At the DD-r²SCANH with spin-orbit coupling level, Au$_2$HgS$_2$ [C2/m] shows an excess of the least direct gap over the band gap by DD-r2SCANH of 0.26 eV.
At the DD-r²SCANH with spin-orbit coupling level, Na5LaP8O24 [P422] shows an excess of the least direct gap over the band gap by DD-r2SCANH of 0.00 eV.
At the DD-r²SCANH with spin-orbit coupling level, CsTlHfO3 [Cmcm] shows an excess of the least direct gap over the band gap by DD-r2SCANH of 0.03 eV.
At the DD-r²SCANH with spin-orbit coupling level, Ca$_2$CdN$_2$ [I4/mmm] shows an excess of the least direct gap over the band gap by DD-r2SCANH of 0.89 eV.
According to DD-r²SCANH with spin-orbit coupling, O$_7$STe$_2$ [Pmn2$_1$] has an excess of the least direct gap over the band gap by DD-r2SCANH of 0.07 eV.
At the DD-r²SCANH with spin-orbit coupling level, B$_2$BiLuO$_6$ [R$\bar{3}$] shows an excess of the least direct gap over the band gap by DD-r2SCANH of 0.13 eV.
According to DD-r²SCANH with spin-orbit coupling, phenacite-type Ge$_3$N$_4$ has an excess of the least direct gap over the band gap by DD-r2SCANH of 0.00 eV.
According to DD-r²SCANH with spin-orbit coupling, AlLuO$_3$ [R3c] has an excess of the least direct gap over the band gap by DD-r2SCANH of 0.00 eV.
According to DD-r²SCANH with spin-orbit coupling, BaF$_6$Pt [R$\bar{3}$] has an excess of the least direct gap over the band gap by DD-r2SCANH of 0.11 eV.
According to DD-r²SCANH with spin-orbit coupling, AuC$_4$Li$_3$ [I4/mmm] has an excess of the least direct gap over the band gap by DD-r2SCANH of 0.00 eV.
At the DD-r²SCANH level, AlF$_6$LiNa$_2$ [R$\bar{3}$] shows an excess of the least direct gap over the band gap by DD-r2SCANH of 0.00 eV.
According to DD-r²SCANH with spin-orbit coupling, Pb2BiSbO6 [R-3] has an excess of the least direct gap over the band gap by DD-r2SCANH of 0.24 eV.
At the DD-r²SCANH with spin-orbit coupling level, Cl$_2$Cs$_2$I$_2$Sr [I4/mmm] shows an excess of the least direct gap over the band gap by DD-r2SCANH of 0.00 eV.
At the DD-r²SCANH with spin-orbit coupling level, LiLuO2 [R-3m] shows an excess of the least direct gap over the band gap by DD-r2SCANH of 0.41 eV.
At the DD-r²SCANH with spin-orbit coupling level, B$_2$F$_7$Rb [C2] shows an excess of the least direct gap over the band gap by DD-r2SCANH of 0.00 eV.
According to DD-r²SCANH with spin-orbit coupling, At$_4$InK [I$\bar{4}$2m] has an excess of the least direct gap over the band gap by DD-r2SCANH of 0.00 eV.
At the DD-r²SCANH with spin-orbit coupling level, BaSr4O5 [I4/m] shows an excess of the least direct gap over the band gap by DD-r2SCANH of 0.00 eV.
According to DD-r²SCANH with spin-orbit coupling, SrLaO2I [Cmcm] has an excess of the least direct gap over the band gap by DD-r2SCANH of 0.05 eV.
At the DD-r²SCANH with spin-orbit coupling level, CuLiS [Pnma] shows an excess of the least direct gap over the band gap by DD-r2SCANH of 0.15 eV.
At the DD-r²SCANH level, Mg2CO4 [Fd-3m] shows an excess of the least direct gap over the band gap by DD-r2SCANH of 0.07 eV.
According to DD-r²SCANH with spin-orbit coupling, Br$_2$CdSeSn [Cmcm] has an excess of the least direct gap over the band gap by DD-r2SCANH of 0.13 eV.
According to DD-r²SCANH with spin-orbit coupling, CsAlCl4 [I-4] has an excess of the least direct gap over the band gap by DD-r2SCANH of 0.21 eV.
According to DD-r²SCANH with spin-orbit coupling, AgInI4 [I-4] has an excess of the least direct gap over the band gap by DD-r2SCANH of 0.00 eV.
According to DD-r²SCANH with spin-orbit coupling, Cs$_2$Te [Fm$\bar{3}$m] has an excess of the least direct gap over the band gap by DD-r2SCANH of 0.41 eV.